First-principles data

r2SCAN meta-GGA run on TiMo intermetallic in Pm-3m, Hf_{Ti} center, substituted fraction x = 1/16 finished: substitution energy = 0.22 eV
r2SCAN meta-GGA run on B2NP in R3m, (11-20) slab, d_slab = 13.0 Å finished: electron affinity = 4.59 eV
revPBE run on tantalum nitride, (10-10)-oriented film, thickness of about 8 Å, with substitution of the outermost Ta by W finished: work function = 4.12 eV
DFT-LDA run on MgHgS2 (magnesium mercury sulfide) in R3m, P_{S} center (next to 1 Hg and 3 Mg), substituted fraction x = 1/14 (remark: doubtful) finished: net spin moment of the cell = 0.492 μB, largest spin moment on one atom = 0.190 μB
r2SCAN meta-GGA run on tin monoxide, As_{O} center in a sheet, 12.5% As doping finished: work function = 4.73 eV
vdW-DF run on Zr2Rb2KCsF12 in P3m1 finished: energy of mixing from CsRbZrF6 and KRbZrF6 in the P-3m1 structure = 2.366 meV/atom
r2SCAN meta-GGA run on TlCsClI in P4mm, (110) slab, d_slab = 13.7 Å finished: electron affinity = 1.71 eV
DFT-LDA run on BaTl2 intermetallic in P63/mmc, (10-10) slab, d_slab = 9.1 Å (remark: doubtful: it includes the strain energy of another functional's geometry) finished: surface energy = 0.95 J/m²
DFT (PBEsol) run on SrPb intermetallic in Cmcm, (010) slab, d_slab = 18.3 Å finished: density of states within about 0.2 eV of the Fermi level = 0.423 states/eV per atom
r2SCANh run on InAlO3 (indium aluminum oxide) in R3c finished: calculated band gap = 3.95 eV
DFT-LDA run on InGaS2 (indium gallium sulfide) in P63mc finished: electron effective mass = 0.14 electron masses
AM05 run on ScSbSe2Te in R3m, freestanding sheet, 1L (remark: doubtful) finished: ionization energy = 5.93 eV
r2SCAN+rVV10 run on HfPtS4 in P2/m, sheet, 3 layers (remark: doubtful: the cells may differ in a second way, such as a distortion that only some of them made, so their differences needn't come from the stated change) finished: electron affinity = 5.26 eV
DFT (PBE) run on ScAlN2 in R-3m finished: volume = 10.0 Å³ per atom
PBE+D3(BJ) run on In2TeSe in R3m, sheet, 3 layers (remark: doubtful) finished: ionization energy = 4.83 eV
DFT (PBEsol) run on FeCu4Al5 intermetallic in P4/mmm, (101) slab, d_slab = 8.6 Å (remark: doubtful) finished: density of states within about 0.2 eV of the Fermi level = 0.434 states/eV per atom